| compound | system | method | remark | lower limit of log10 of the uptake rate on Cu(111) over that on HfO2 (150 °C) | upper limit of log10 of the uptake rate on Cu(111) over that on HfO2 (150 °C) |
|---|---|---|---|---|---|
| bare Cu(111) surface relative to amorphous HfO$_2$ with 6.7 OH nm⁻² | initial uptake of (cyclopentadienyl)tris(dimethylamido)hafnium after the inhibitor methanethiol (100 Pa; a full layer wherever it stays), 10 Pa precursor partial pressure | transition-state theory on r²SCAN+rVV10 (no better than guessing on published processes) | this method missed its lab check on sticking probabilities; first steps on ideal surfaces, not a film's selectivity; one patch of a glass that a learned potential made; the limits are for a further step that takes 1 s or no time; this approach missed its lab check on selectivity; uptake on HfO2 may be too low | -15.8 | -2.0 |